First-principles data

* (101) surface of α-cristobalite SiO2 with 4.9 single Si-OH groups per nm², reaction O-H* + Ru(EtCp)2 → O-Ru(EtCp)* + EtCpH (Ru(EtCp)2 = bis(ethylcyclopentadienyl)ruthenium) at a full inhibitor layer of (dimethylamino)trimethylsilane (bound by SiMe3(NMe2) + H* → SiC3H9* + C2H7N; 2.5 per nm²), less one molecule per cell,, 1.63 nm² cell: ωB97M-V//r²SCAN+rVV10 (remark: not checked against measurements; from a constrained structure, not a true saddle) saddle-point energy relative to the isolated reactants 1.81 eV, activation barrier from the adsorbed state 2.75 eV